Q: What does PBEsol give for Cs2Al2SeS3 (Pm)?
A: The static permittivity is 7.8.